Simulation summary

DFT (r2SCAN) run on amorphous InGaZnO4 of low density (4.75 g/cm³), O atom (neighbours Zn at 1.79 Å (which has 3 O), Ga at 1.87 Å (4 O), In at 2.39 Å (6 O); 3.52 Å from the defect) at an O vacancy (charge +1; the missing O was bonded to 1 In, 1 Ga and 2 Zn; nearest metals Zn at 2.1 Å, Ga at 2.2 Å, In at 2.4 Å, Zn at 2.9 Å and Zn at 2.9 Å) (remark: a learned potential made the glass; this form is never the stable one in HSE06) finished: spin-up minus spin-down s-electron count in the atomic PAW sphere = 0.002 electrons, n_p↑ − n_p↓ within the atomic PAW sphere = 0.042 electrons
HSE06 on r²SCAN geometries run on non-crystalline In–Ga–Zn oxide with [In]:[Ga]:[Zn] = 2:1:3, Zn atom (neighbours O at 1.88, 1.93 and 1.99 Å; H at 1.61 Å; nearest metal In at 2.94 Å; 1.61 Å from the defect) at interstitial H (charge 0; as H on metal; nearest metals Zn at 1.6 Å, Zn at 1.7 Å, Zn at 1.9 Å, Zn at 3.2 Å and Zn at 3.2 Å) (remark: a learned potential made the glass; the structure isn't a minimum in HSE06; this form is never the stable one in HSE06) finished: spin-up minus spin-down s-electron count in the atomic PAW sphere = 0.007 electrons, n_p↑ − n_p↓ within the atomic PAW sphere = 0.033 electrons, d-projected spin population within the atomic PAW sphere = 0.042 electrons
HSE06 on r²SCAN geometries run on non-crystalline In–Ga–Zn oxide with [In]:[Ga]:[Zn] = 1:2:1, In atom (neighbours O at 2.04, 2.16 and 2.16 Å; nearest metal Ga at 2.88 Å; 1.89 Å from the defect) with the most spin in its sphere at an O vacancy (charge +1; the missing O was bonded to 1 In, 1 Ga and 1 Zn; nearest metals In at 1.9 Å, Zn at 2.0 Å, Ga at 2.6 Å, Ga at 3.7 Å and Ga at 3.9 Å) (remark: a learned potential made the glass; this form is never the stable one in HSE06) finished: spin-up minus spin-down s-electron count in the atomic PAW sphere = 0.210 electrons, n_p↑ − n_p↓ within the atomic PAW sphere = 0.111 electrons, d-projected spin population within the atomic PAW sphere = -0.003 electrons
DFT (r2SCAN) run on amorphous In-Ga-Zn oxide (In:Ga:Zn = 1:4:1), In atom (neighbours O at 2.15, 2.16, 2.17, 2.23, 2.26 and 2.34 Å; nearest metal Ga at 3.10 Å; 4.9 Å from the defect) at an O vacancy holding one H (charge 0; as H on metal; the missing O was bonded to 2 Ga and 1 Zn; nearest metals Ga at 1.7 Å, Ga at 2.0 Å, Zn at 2.2 Å, Ga at 3.3 Å and Ga at 3.3 Å) (remark: a learned potential made the glass; it may ionize in a larger cell; this form is never the stable one in HSE06) finished: spin-up minus spin-down s-electron count in the atomic PAW sphere = 0.010 electrons, n_p↑ − n_p↓ within the atomic PAW sphere = 0.002 electrons, d-projected spin population within the atomic PAW sphere = 0.000 electrons
HSE06 on r²SCAN geometries run on amorphous In-Ga-Zn oxide (In:Ga:Zn = 1:1:2), Ga atom (neighbours O at 1.80, 1.83 and 1.87 Å; nearest metal Zn at 2.75 Å; 1.88 Å from the defect) with the most spin in its sphere at an O vacancy (charge +1; the missing O was bonded to 1 In, 1 Ga and 2 Zn; nearest metals Zn at 1.8 Å, Ga at 1.9 Å, In at 2.2 Å, Zn at 2.4 Å and In at 3.4 Å) (remark: a learned potential made the glass; it may ionize in a larger cell; this form is never the stable one in HSE06) finished: spin-up minus spin-down s-electron count in the atomic PAW sphere = 0.051 electrons, n_p↑ − n_p↓ within the atomic PAW sphere = 0.076 electrons, d-projected spin population within the atomic PAW sphere = 0.015 electrons
LAK on r²SCAN geometries run on amorphous Ga-Zn oxide (Ga:Zn = 5:1), O atom (neighbours Ga at 1.87 Å (which has 3 O), Ga at 1.88 Å (4 O), Ga at 2.09 Å (5 O); 2.49 Å from the defect) at an O vacancy (charge +1; the missing O was bonded to 3 Ga and 1 Zn; nearest metals Ga at 1.7 Å, Ga at 2.1 Å, Ga at 2.1 Å, Zn at 2.7 Å and Ga at 3.5 Å) (remark: a learned potential made the glass; this form is never the stable one in HSE06) finished: spin-up minus spin-down s-electron count in the atomic PAW sphere = 0.006 electrons, n_p↑ − n_p↓ within the atomic PAW sphere = 0.053 electrons
HSE06 on r²SCAN geometries run on a-In-Zn-O (cation ratio In:Zn = 1:1), In atom (neighbours O at 2.04, 2.07, 2.30 and 2.43 Å; nearest metal Zn at 2.80 Å; 1.98 Å from the defect) with the most spin in its sphere at an O vacancy (charge +1; the missing O was bonded to 1 In and 2 Zn; nearest metals Zn at 1.8 Å, In at 2.0 Å, Zn at 2.3 Å, Zn at 3.4 Å and Zn at 3.5 Å) (remark: a learned potential made the glass; this form is never the stable one in HSE06) finished: spin-up minus spin-down s-electron count in the atomic PAW sphere = 0.125 electrons, n_p↑ − n_p↓ within the atomic PAW sphere = 0.091 electrons, d-projected spin population within the atomic PAW sphere = 0.004 electrons
DFT (r2SCAN) run on amorphous Ga-Zn oxide (Ga:Zn = 2:1), Ga atom (neighbours O at 1.86, 1.86, 1.95 and 1.98 Å; nearest metal Ga at 2.81 Å; 1.9 Å from the defect) at an O vacancy (charge +1; the missing O was bonded to 3 Ga; nearest metals Ga at 1.8 Å, Ga at 1.9 Å, Ga at 2.7 Å, Ga at 3.4 Å and Zn at 3.4 Å) (remark: a learned potential made the glass; this form is never the stable one in HSE06) finished: spin-up minus spin-down s-electron count in the atomic PAW sphere = 0.057 electrons, n_p↑ − n_p↓ within the atomic PAW sphere = 0.049 electrons, d-projected spin population within the atomic PAW sphere = 0.011 electrons